First-principles data

| Compound | Case | Method | Remark | Result |
|---|---|---|---|---|
| CF2 precursor or reactant on an unpassivated monoclinic HfO2(-111) surface | intact molecule, surface coverage 0.76 nm^-2 | r2SCAN+rVV10 | at best metastable, as a reacted form is lower in r2SCAN+rVV10 | d_min(C_ads-Hf_surf) 2.23 angstrom; d_min(C_ads-O_surf) 1.39 angstrom; largest change in C-F bond length on adsorption 0.069 angstrom |
| Hf/N-terminated HfN(100) with adsorbed cyclo-CH2CH2CHCHCH | - | rev-vdW-DF2 | the program warned about an electronic state | d_min(C–Hf), adsorbate C to surface Hf 2.53 angstrom; maximum C-C bond length within the adsorbate 1.56 angstrom |